Computed values

According to HSE06, a Si-on-C antisite defect neighboring Ti on the Si site in 4H-silicon carbide (4H polytype, charge +3, spin 1/2, on the quasi-cubic site of C and the quasi-cubic site of Si, about Cs symmetry, nucleus: Ti with 2 Si at 2.25 to 2.29 Å and 4 C at 2.33 to 2.63 Å, part of the defect and with the most spin) (remark: transition-metal guests' couplings missed their lab check; the ground state is unsure; much of the isotropic part may be the PAW potential's error; the orbital term is left out, and may be large) has a principal ⁴⁷Ti hyperfine value (smallest in size) of 1.56 MHz, a principal ⁴⁷Ti hyperfine value (middle in size) of 13.2 MHz, a principal ⁴⁷Ti hyperfine value (largest in size) of 32.7 MHz and a core-polarization part of the isotropic ⁴⁷Ti hyperfine coupling of 29.9 MHz.
According to HSE06, Al on Ti's site next to N on O's site in anatase TiO2 (space group I41/amd) (charge +1, spin 1/2, about Cs symmetry, nucleus: Ti with 6 O at 1.82 to 2.16 Å, 3.13 Å from the atom with the most spin) has a principal ⁴⁷Ti hyperfine value (smallest in size) of 0.98 MHz, a principal ⁴⁷Ti hyperfine value (middle in size) of 1.08 MHz, a principal ⁴⁷Ti hyperfine value (largest in size) of 1.36 MHz and a core-polarization part of the isotropic ⁴⁷Ti hyperfine coupling of 0.03 MHz.